DFT results

## single W adatom on a coherently strained Rh bilayer on a substrate of Ru(0001)
transition-state theory on RPBE with PBEsol's prefactor results
remark: not checked against measurements; the added element's arrangement is assumed
hopping rate per path in the easiest direction at 25 °C: 22000 s⁻¹
hopping rate per path in the easiest direction at 100 °C: 950000 s⁻¹
hopping rate per path in the easiest direction at 250 °C: 6.9e+07 s⁻¹
hopping rate per path in the easiest direction at 400 °C: 7.4e+08 s⁻¹

## single Zn adatom on the Cu(110) surface
transition-state theory on RPBE with r²SCAN+rVV10's prefactor results
remark: the same calculation in r2SCAN+rVV10 missed its lab check on barriers
hopping rate per path in the easiest direction at 25 °C: 6.2e+08 s⁻¹
hopping rate per path in the easiest direction at 100 °C: 3.2e+09 s⁻¹
hopping rate per path in the easiest direction at 250 °C: 2.1e+10 s⁻¹
hopping rate per path in the easiest direction at 400 °C: 5.9e+10 s⁻¹